- Ba2CaTaO6 (C2/m), +1% biaxial strain in the (001) plane: r²SCAN N(E) within ~0.2 eV of EF 0.931 states/eV per atom, strain-induced change in total energy 1.368 meV atom⁻¹, mean in-plane normal stress in the tension-positive convention 1.714 GPa
- ScHfP2 (R-3m): r²SCAN N(E) within ~0.2 eV of EF 0.340 states/eV per atom, Fermi velocity averaged over the Fermi surface 7.009 10⁵ m/s, GH 82.92 GPa, Young's modulus E in the Hill approximation 204.0 GPa, single-crystal elastic constant C11 232.2 GPa, single-crystal elastic constant C12 62.64 GPa
- BaSrNi2Zn2Ge4 (C222), at 4 GPa: LDA N(E) within ~0.2 eV of EF 0.481 states/eV per atom
- Sr2PtCu (P63/mmc), +3% biaxial strain in the (0001) plane: LDA N(E) within ~0.2 eV of EF 0.675 states/eV per atom
- B19 VPt: WC N(E) within ~0.2 eV of EF 0.991 states/eV per atom, Fermi velocity averaged over the Fermi surface 3.123 10⁵ m/s
- MgCuAgZn6 (Cm): mBEEF N(E) within ~0.2 eV of EF 0.246 states/eV per atom
- Mn2CoIn (F-43m), (001) plane strained biaxially by +1.2%: rSCAN (remark: doubtful) N(E) within ~0.2 eV of EF 0.402 states/eV per atom, Fermi velocity averaged over the Fermi surface 2.868 10⁵ m/s, DOS spin polarization near EF 42.55 %, max. atomic spin moment ms 3.463 μB
- SnTaSTe3 (P3m1): MS-PBEl N(E) within ~0.2 eV of EF 0.779 states/eV per atom
- Ti3Co4 (I4/mmm): LAK (remark: doubtful) N(E) within ~0.2 eV of EF 0.466 states/eV per atom, DOS spin polarization near EF 5.53 %, max. atomic spin moment ms 1.796 μB
- Cr2GaC MAX phase, uniaxial [0001] strain of +3%: r²SCAN N(E) within ~0.2 eV of EF 0.727 states/eV per atom, strain-induced change in total energy 8.471 meV atom⁻¹, uniaxial tensile stress (negative in compression) 8.328 GPa
- Ta2WGe2 (P4/mbm): LDA (VWN) N(E) within ~0.2 eV of EF 0.557 states/eV per atom
- SnSc2Te4 (R3m): vdW-DF-cx N(E) within ~0.2 eV of EF 0.220 states/eV per atom, ΔE relative to I-4m2 -76.71 meV atom⁻¹